We ran DFT-PBEsol on CrAu2 (space group I4/mmm) and found that its enthalpy of formation is 0.12 eV per atom.
We ran DFT-PBEsol on Al₂Ru (space group Fm3̄m) and found that its enthalpy of formation is -0.28 eV per atom.
We ran r2SCAN+D3(BJ) on C₄MoSiTi₂ (space group C2/m) and found that its enthalpy of formation is -0.35 eV per atom.
We ran WC on CaCl₆Ti (space group R3̄) (remark: doubtful: it includes the strain energy of another functional's geometry) and found that its enthalpy of formation is -1.88 eV per atom.
We ran optPBE-vdW on PdV₅ (space group C2/m) (remark: doubtful: it includes the strain energy of another functional's geometry) and found that its enthalpy of formation is -0.11 eV per atom.
We ran rMS-RPBEl on TiCrN (space group P4/nmm) and found that its enthalpy of formation is -1.00 eV per atom.
We ran DFT-PBEsol on Ag₂HgS₂SnTe₂ (space group Fmm2) and found that its enthalpy of formation is -0.14 eV per atom.
When BaNiO₅PdY (space group P4mm) is calculated with DFT-PBEsol, the enthalpy of formation is -1.99 eV per atom.
We ran MS2 on AgCuGa₂S₃Te (space group Cm) (remark: doubtful: it includes the strain energy of another functional's geometry) and found that its enthalpy of formation is -0.40 eV per atom.
When SnPt2MoTe8 (space group P2/m) is calculated with DFT-HSE06 (remark: doubtful: it includes the strain energy of another functional's geometry), the enthalpy of formation is -0.23 eV per atom.
We ran BEEF-vdW on HgSc₂Zr (space group P4/mmm) and found that its enthalpy of formation is -0.16 eV per atom.
We ran PET-MAD-S 1.6 (machine-learned potential) on GeP₂Pb (space group I4̄2d) and found that its enthalpy of formation is 0.08 eV per atom.
We ran BEEF-vdW on Al₄CaCuPtSr (space group P1) (remark: doubtful: it includes the strain energy of another functional's geometry) and found that its enthalpy of formation is -0.52 eV per atom.
When MoNbSe₄ (space group P3̄m1) is calculated with DFT-r2SCAN (remark: doubtful: it includes the strain energy of another functional's geometry), the enthalpy of formation is -0.84 eV per atom.
We ran SevenNet-l3i5 (machine-learned potential) on Ti5S4Se6 (space group C2/m) (C2/m order with 23% unlike pairs) (remark: doubtful: it includes the strain energy of another functional's geometry) and found that its enthalpy of formation is -1.19 eV per atom.
When AsBiTl₂ (space group I4̄2d) is calculated with DFT-PBEsol, the enthalpy of formation is 0.18 eV per atom.